Simulation summary

[LAK on r2SCAN geometries] amorphous InGaZnO4 generated with a cooling rate of 270 K/ps, In atom (with a share of the trapped electrons; neighbours O at 2.19 and 2.21 Å; nearest metal Zn at 3.09 Å; 3.0 Å from the defect) at interstitial H (charge -1; as a hydroxyl; nearest metals Ga at 2.6 Å, Zn at 2.6 Å, Ga at 2.7 Å, Zn at 2.7 Å and In at 3.0 Å) (remark: such values missed their lab check, which had only other elements; a learned potential made the glass; it may ionize in a larger cell; metals trap two of the electrons, and in HSE06 such forms are almost never as stable as charge +1; includes a lasting rearrangement of the glass; the sign means little, as η is near 1): quadrupole coupling C_Q of ¹¹⁵In = -351 MHz, field-gradient asymmetry η = 0.95
[r2SCAN] amorphous InZnO_x (In/Zn = 1/1), In atom (bonded to 6 O; 3.61 Å from the defect) at an O vacancy (charge +2; the missing O was bonded to 1 In and 3 Zn; nearest metals Zn at 2.0 Å, Zn at 2.2 Å, Zn at 2.5 Å, In at 2.6 Å and Zn at 3.4 Å) (remark: such values missed their lab check, which had only other elements; a learned potential made the glass): quadrupole coupling C_Q of ¹¹⁵In = 217 MHz, field-gradient asymmetry η = 0.34
[r2SCAN with semicore states] amorphous phase of In-Ga-Zn-O with 4:2:3 cation stoichiometry, In atom (bonded to 6 O at 2.10 to 2.41 Å), defect-free, quenched sample 1 (remark: such values missed their lab check, which had only other elements; a learned potential made the glass): quadrupole coupling C_Q of ¹¹⁵In = -253 MHz
[LAK on r2SCAN geometries] amorphous phase of In-Ga-Zn-O with 2:1:1 cation stoichiometry, In atom (bonded to 5 O at 2.00 to 2.56 Å), defect-free, quenched sample 1 (remark: such values missed their lab check, which had only other elements; a learned potential made the glass): quadrupole coupling C_Q of ¹¹⁵In = -155 MHz
[LAK on r2SCAN geometries] amorphous In-Ga-Zn oxide (In:Ga:Zn = 3:1:2), In atom (bonded to 5 O; 3.50 Å from the defect) at interstitial H (charge -1; as H on metal; nearest metals In at 1.8 Å, Zn at 1.8 Å, In at 2.8 Å, Zn at 2.8 Å and Zn at 3.0 Å) (remark: such values missed their lab check, which had only other elements; a learned potential made the glass; usually not the lowest form at this charge; includes a lasting rearrangement of the glass): quadrupole coupling C_Q of ¹¹⁵In = 291 MHz
[HSE06 on r2SCAN geometries] amorphous In-Ga-Zn oxide (In:Ga:Zn = 10:1:1), In atom (bonded to 6 O; 3.71 Å from the defect) at an O vacancy (charge +2; the missing O was bonded to 4 In; nearest metals In at 2.3 Å, In at 2.4 Å, In at 2.4 Å, In at 2.8 Å and In at 3.4 Å) (remark: such values missed their lab check, which had only other elements; a learned potential made the glass): quadrupole coupling C_Q of ¹¹⁵In = -259 MHz
[HSE06 on r2SCAN geometries] amorphous InGaO_x (In/Ga = 3/1), In atom (bonded to 6 O; 3.02 Å from the defect) at interstitial H (charge -1; as H on metal; nearest metals Ga at 1.5 Å, Ga at 3.0 Å, In at 3.0 Å, Ga at 3.1 Å and Ga at 3.2 Å) (remark: such values missed their lab check, which had only other elements; a learned potential made the glass; usually not the lowest form at this charge): quadrupole coupling C_Q of ¹¹⁵In = -224 MHz
[LAK on r2SCAN geometries] amorphous In-Zn oxide (In:Zn = 2:1), In atom (bonded to 6 O; 3.39 Å from the defect) at interstitial H (charge -1; as H on metal; nearest metals Zn at 1.7 Å, In at 1.8 Å, Zn at 3.0 Å, In at 3.2 Å and In at 3.3 Å) (remark: such values missed their lab check, which had only other elements; a learned potential made the glass; usually not the lowest form at this charge): quadrupole coupling C_Q of ¹¹⁵In = 275 MHz